Simulation summary

Q: What does r2SCAN+rVV10 give for BaNiUSe3 (Cmcm, no. 63)?
A: The sizes of spin moments (with spin-orbit coupling, Ni) is 0.36 μB, the sizes of spin moments (with spin-orbit coupling, U) is 2.03 μB and the net spin moment (with spin-orbit coupling) is 1.91 μB per formula unit.

Q: What does r2SCAN+rVV10 give for Ba2AgNpS5 (Cmc21, no. 36)?
A: The sizes of spin moments (with spin-orbit coupling, Np) is 2.25 μB.

Task: estimate the r2SCAN+rVV10 result for Na2LaPuSe4 (P2/m).
Answer: sizes of spin moments (with spin-orbit coupling, Pu) 4.64 μB

Q: What does DFT (r2SCAN) give for Ru2NbSn (I4/mmm, no. 139)?
A: The sizes of spin moments (with spin-orbit coupling, Ru) is 0.55 μB.

Q: What does DFT (r2SCAN) give for Mn2IrSi (F-43m)?
A: The sizes of spin moments (with spin-orbit coupling, Mn) is 3.46 μB and the sizes of spin moments (with spin-orbit coupling, Ir) is 0.18 μB.

Q: What does DFT (r2SCAN) give for PaNiBN (P4/nmm, no. 129)?
A: The sizes of spin moments (with spin-orbit coupling, Ni) is 0.45 μB.

Q: What does r2SCAN+U give for NaU(SO4)2·H2O (P3221, no. 154)?
A: The sizes of spin moments (with spin-orbit coupling, U) is 2.49 μB and the net spin moment (with spin-orbit coupling) is 2.90 μB per formula unit.

Task: estimate the r2SCAN+U result for PaNp2O6 (Immm).
Answer: sizes of spin moments (with spin-orbit coupling, Np) 2.90 μB

Task: estimate the r2SCAN+rVV10 result for Fr2TcBr6 (Fm-3m, no. 225).
Answer: sizes of spin moments (with spin-orbit coupling, Tc) 2.20 μB

Task: estimate the DFT (r2SCAN) result for NbFe2Ir (P4/mmm, no. 123).
Answer: sizes of spin moments (with spin-orbit coupling, Fe) 2.46 μB

Task: estimate the DFT (r2SCAN) result for Ni3Pt4 (R3).
Answer: sizes of spin moments (with spin-orbit coupling, Ni) 0.97 μB, sizes of spin moments (with spin-orbit coupling, Pt) 0.32 μB and net spin moment (with spin-orbit coupling) 3.95 μB per formula unit

Q: What does DFT (r2SCAN) give for Ni2RhSn (C2/m, no. 12)?
A: The sizes of spin moments (with spin-orbit coupling, Rh) is 0.28 μB and the net spin moment (with spin-orbit coupling) is 0.90 μB per formula unit.

Q: What does DFT (r2SCAN) give for RuPt5 (C2/m, no. 12)?
A: The sizes of spin moments (with spin-orbit coupling, Ru) is 0.99 μB.

Q: What does r2SCAN+rVV10 give for NaTl3Np2Te6 (C2/m)?
A: The sizes of spin moments (with spin-orbit coupling, Np) is 3.16 μB.

Q: What does DFT (r2SCAN) give for Li2PaUO6 (R-3, no. 148)?
A: The sizes of spin moments (with spin-orbit coupling, U) is 0.84 μB and the net spin moment (with spin-orbit coupling) is 0.94 μB per formula unit.

Q: What does DFT (r2SCAN) give for VAuGa (P21/m, no. 11)?
A: The sizes of spin moments (with spin-orbit coupling, V) is 1.57 μB.